Simulation summary

near-interface Al-O bond (regular, non-defective) in the Al2O3/Si(001) stack, 1.8 Å into the amorphous Al2O3 from interface 1, the upper (001) face of Si against Al2O3, total charge 0, reaction: Al-O + H2O → Al-OH + H-O | HISS (remark: one path at one site in one model; an end point may not be fully relaxed; not checked against measurements) | EFS relative to neutral site + H2O(g): -0.44 eV